DFT results

gas-phase dissociative ionization e⁻ + TiCpBr → TiCp + Br⁺ + 2 e⁻ by ωB97M-V//ωB97X-D3(BJ) (remark: not checked against measurements; a ground state's spin is unsure) => thermochemical threshold energy at 0 K 16.56 eV
gas-phase ion-pair formation e⁻ + HfCl3(NMe2) → HfCl3⁺ + NMe2⁻ + e⁻ by r2SCAN-D4//ωB97X-D3(BJ) (remark: not checked against measurements) => thermochemical threshold energy at 0 K 11.40 eV
gas-phase dissociative electron attachment e⁻ + GeH(NMe2) → GeH + NMe2⁻ by r2SCAN-D4//ωB97X-D3(BJ) (remark: not checked against measurements) => thermochemical threshold energy at 0 K 2.79 eV
gas-phase dissociative electron attachment e⁻ + Fe(CO)3(NMe3) → Fe(CO)2(NMe3)⁻ + CO by B2GP-PLYP-D3(BJ)//ωB97X-D3(BJ) (remark: not checked against measurements; the double hybrid and the other functionals disagree; spin-contaminated; a ground state's spin is unsure) => thermochemical threshold energy at 0 K 2.19 eV